With HSE, we obtain for Ca<sub>2</sub>LaCu<sub>2</sub>GaO<sub>7</sub> (P1, No. 1) a computed least direct gap of 3.06 eV. Calculations on Cs<sub>5</sub>U<sub>2</sub>S<sub>4</sub>AtCl<sub>8</sub> (Immm, No. 71) with r2SCAN+rVV10 yield a computed least direct gap of 0.79 eV and a computed band gap with spin-orbit coupling of 0.64 eV. Calculations on AuNbS2 (P-6m2) with HSE yield a computed least direct gap of 1.23 eV and a computed band gap with spin-orbit coupling of 0.00 eV. With HSE, we obtain for Zn<sub>2</sub>InPN<sub>4</sub> (Pmn2<sub>1</sub>, No. 31) a computed least direct gap of 2.83 eV and a computed band gap with spin-orbit coupling of 2.81 eV. Calculations on BiCuSnSe<sub>3</sub> (P2<sub>1</sub>/m, No. 11) with HSE yield a computed least direct gap of 1.19 eV, a computed band gap with spin-orbit coupling of 0.64 eV and a computed least direct gap with spin-orbit coupling of 0.81 eV. Calculations on NaMg<sub>2</sub>V<sub>3</sub>O<sub>10</sub> (P-1, No. 2) with HSE yield a computed least direct gap of 4.49 eV and a computed band gap with spin-orbit coupling of 4.44 eV. Calculations on Ba<sub>2</sub>(CN<sub>2</sub>)F<sub>2</sub> (P-3m1, No. 164) with HSE yield a computed least direct gap of 4.81 eV and a computed band gap with spin-orbit coupling of 4.70 eV. With HSE, we obtain for K2CeScSe4 (P2/m) a computed least direct gap of 2.54 eV. With HSE, we obtain for EuSi<sub>6</sub>ON<sub>8</sub> (Imm2, No. 44) a computed least direct gap of 3.70 eV. With HSE, we obtain for FrZnVP<sub>6</sub>O<sub>18</sub> (P1, No. 1) a computed least direct gap of 3.54 eV and a computed band gap with spin-orbit coupling of 3.47 eV. With HSE, we obtain for Am<sub>6</sub>TeO<sub>12</sub> (R-3, No. 148) a computed least direct gap of 1.96 eV. Calculations on C15H13Cl4N3Zn (Imm2) with HSE yield a computed least direct gap of 3.30 eV and a computed band gap with spin-orbit coupling of 3.30 eV. With r2SCAN+rVV10, we obtain for C14H10AgN5O3S2 (P2/c) a computed least direct gap of 2.31 eV. Calculations on CuZnCl4 (P-1) with HSE yield a computed least direct gap of 3.02 eV. Calculations on Bi<sub>2</sub>TeO<sub>6</sub> (Cmce, No. 64) with HSE yield a computed least direct gap of 2.86 eV, a computed band gap with spin-orbit coupling of 2.82 eV and a computed least direct gap with spin-orbit coupling of 2.84 eV. Calculations on Cs2Np2(PO4)F7 (P21/c) with HSE yield a computed least direct gap of 3.47 eV.